{"compound": "Zn5PtLa6", "space_group": "C2/m", "system": "neutral Zn_i, relative to the pure elements, supercell of 36 atoms", "method": "HSE06", "remark": "doubtful: it includes the strain energy of another functional's geometry", "energy of formation [eV]": 0.83}
{"compound": "Ni3Pt4CoSi8", "space_group": "Pm", "system": "neutral V_Pt (site 1 of 4), relative to the pure elements, supercell of 32 atoms", "method": "r²SCAN", "energy of formation [eV]": 2.29}
{"compound": "WSi2C3", "space_group": "P3m1", "system": "neutral V_C (next to 4 Si), relative to the pure elements, supercell of 24 atoms", "method": "r²SCAN", "energy of formation [eV]": 2.32}
{"compound": "Sn3Pd4LaBa2", "space_group": "P-4m2", "system": "neutral V_Pd (site 2 of 3), relative to the pure elements, supercell of 30 atoms", "method": "PBEsol", "energy of formation [eV]": 1.26}
{"compound": "AlCuPt2", "space_group": "P4/mmm", "system": "neutral Pt_Al, relative to the pure elements, supercell of 32 atoms", "method": "BEEF-vdW", "remark": "doubtful: it includes the strain energy of another functional's geometry", "energy of formation [eV]": 2.69}
{"compound": "Bi2Sn4Cu5Au", "space_group": "P3m1", "system": "neutral V_Bi (next to 6 Cu), relative to the pure elements, supercell of 36 atoms", "method": "r²SCAN", "energy of formation [eV]": 1.38}
{"compound": "In7P2As2Sb3", "space_group": "P1", "system": "neutral V_In (site 6 of 7), relative to the pure elements, supercell of 28 atoms", "method": "r²SCAN", "energy of formation [eV]": 3.06}
{"compound": "Mo2TiWS8", "space_group": "Pmm2", "system": "neutral V_Mo (site 1 of 2), relative to the pure elements, supercell of 24 atoms", "method": "rVV10", "energy of formation [eV]": 5.91}